Simulation summary

compound	symmetry	system	functional	remark	result
fluorite zirconia	-	hole-type charge carriers	r²SCAN with spin–orbit coupling	-	peak relaxation-time-normalized power factor at 300 K 28 ×10¹⁰ W/(m K² s); peak relaxation-time-normalized power factor at 600 K 81 ×10¹⁰ W/(m K² s); peak relaxation-time-normalized power factor at 900 K 140 ×10¹⁰ W/(m K² s)
alpha-Y2Si2O7	P-1	-	r2SCAN	-	rms displacement of O along the a axis at 298 K 0.086 angstrom; rms displacement u_rms of O along [010] at T = 298 K 0.083 angstrom; root-mean-square displacement of oxygen along the c axis at 298 K 0.087 angstrom
RBBF (RbBe2(BO3)F2)	#155	n-type carriers	r²SCAN with spin–orbit coupling	-	S (300 K, doping 1e+18 cm⁻³) -417 uV/K; S (300 K, doping 1e+19 cm⁻³) -226 uV/K; S (300 K, doping 1e+20 cm⁻³) -75 uV/K
uranyl fluoride (UO2F2)	#166	n-type carriers	HSE06 with spin–orbit coupling	The electrons are so heavy that they may hop rather than move in bands, which the calculation assumes	S (300 K, doping 1e+18 cm⁻³) -853 uV/K; S (300 K, doping 1e+19 cm⁻³) -654 uV/K; S (300 K, doping 1e+20 cm⁻³) -456 uV/K; S (300 K, doping 1e+21 cm⁻³) -256 uV/K